Computed values

Task: estimate the transition-state theory on rev-vdW-DF2//r2SCAN+rVV10 (no better than guessing on published processes) result for the initial uptake of TaCl5 after the inhibitor aniline (100 Pa; a layer with a one-molecule gap in each cell wherever it stays) on bare Cu(111) versus amorphous SiO2 with 4.1 OH per nm² (precursor at 10 Pa) (remark: this method missed its lab check on sticking probabilities; first steps on ideal surfaces, not a film's selectivity; one patch of a glass that a learned potential made; the limits are for a further step that takes 1 s or no time; the slab has a lower form; this approach missed its lab check on selectivity).
Answer: lower limit of log10 of the uptake rate on Cu(111) over that on SiO2 (250 °C) -4.6, lower limit of log10 of the uptake rate on Cu(111) over that on SiO2 (400 °C) -6.9, lower limit of log10 of the uptake rate on Cu(111) over that on SiO2 (550 °C) -8.2, upper limit of log10 of the uptake rate on Cu(111) over that on SiO2 (250 °C) 0.4, upper limit of log10 of the uptake rate on Cu(111) over that on SiO2 (400 °C) 0.7 and upper limit of log10 of the uptake rate on Cu(111) over that on SiO2 (550 °C) 0.7